We ran dielectric-dependent PBE0 on a film of a-B0.8La0.2O1.5 on 4H-SiC (remark: a learned potential made the glass) and found that its calculated band gap of the dielectric is 8.084 eV. We ran r2SCAN+rVV10 on monoclinic HfO2 (11-1)/WSi2 (001) (remark: an idealized interface; this method failed its lab check) and found that its inverse areal capacitance of the interface with ions free to relax is -0.2 m²/F and its interface contribution to EOT (relaxed ions) is -0.1 Å. When PbF2 (111) covered by Bi2GeTe4 (0001) is calculated with r2SCAN+rVV10 with HSE06 band edges, the ΔEv (film relative to the substrate) is 2.60 eV. We ran HSE on cubic CuI (110) covered by cubic CdSe (110) (remark: not checked against measurements) and found that its ΔEv (film relative to the substrate) is -0.80 eV and its ΔEc (film relative to the substrate) is -1.96 eV. When aluminum in silver at 450 K is calculated with r²SCAN, the free energy change per solute atom on segregation from the bulk to grain boundaries is -0.137 eV, the segregation energy at the most favourable site is -0.236 eV and the volume change per dissolved impurity atom is -2.461 Å³. We ran r2SCAN+rVV10 on IrSi (011)/NbB (111) and found that its work of separation is 3.88 J m⁻², its closest atomic contact across the interface is 2.08 Å and its ΔΦ (film relative to the substrate) is 0.63 eV. We ran r2SCAN+rVV10 with HSE06 band edges on AlP (100) covered by ZnSnP2 (100), lattice match 2 (remark: not checked against measurements) and found that its ΔEv (film relative to the substrate) is 0.74 eV and its ΔEc (film relative to the substrate) is 0.19 eV. When ScPO4 (100) covered by Au (111) is calculated with r2SCAN+rVV10, the metal–substrate distance is 2.49 Å. We ran r²SCAN on a crystalline Cr3Pt gate electrode on a-Al2O3, with 7 O/nm² at the interface (remark: a learned potential made the glass) and found that its work function Φ of the detached electrode is 5.259 eV and its work of adhesion Wad for rigid separation is 1.555 J m⁻². We ran r2SCAN+rVV10 with HSE06 band edges on CdTe (100) covered by Ba2ZrO4 (001) and found that its ΔEv (film relative to the substrate) is -1.72 eV and its ΔEc (film relative to the substrate) is 1.60 eV. When a crystalline Zr3TiN4 gate electrode on a-HfO2, with 4.5 O/nm² at the interface is calculated with r²SCAN (remark: a learned potential made the glass; this method failed its lab check), the effective work function is 4.349 eV. When K (100)/Ta3N5 (110) is calculated with r2SCAN+rVV10, the closest atomic contact across the interface is 2.82 Å and the interface dipole potential step ΔV is -2.03 eV. When the α-Ga2O3 (0001)–ScNi interface is calculated with r2SCAN with HSE06 band edges (remark: this method failed its lab check), the φBn is -0.32 eV and the φBp is 4.95 eV. When a largely disordered Cd3Mo gate electrode on a-HfO2, with 4.5 O/nm² at the interface is calculated with r2SCAN with HSE06 band edges (remark: a learned potential made the glass; doubtful), the φBp is 3.298 eV. When NbSe2 (0001)/SiC (110) (F-43m) is calculated with r2SCAN+rVV10, the closest atomic contact across the interface is 2.47 Å and the interface dipole potential step ΔV is 0.32 eV. When the B-on-Al or B-on-Ga substitutional defect at the interface of Al0.25Ga0.75N on (0001) GaN (2.85×10¹⁴ atoms/cm²) is calculated with r²SCAN, the E(Ga site, bulk GaN) − E(main interface site) is 0.07 eV, the ΔE vs. main interface site (replacing Ga, GaN atomic layer 5) is 0.07 eV, the E(Ga site, GaN atomic layer 3) − E(main interface site) is 0.06 eV, the energy change on moving the impurity from the main interface site to the Ga site in the first atomic layer of GaN is 0.01 eV, the energy for Al-site substitution in the second Al0.25Ga0.75N atomic layer with respect to the main interfacial site is 0.00 eV and the E(Al site, bulk Al0.25Ga0.75N) − E(main interface site) is -0.05 eV.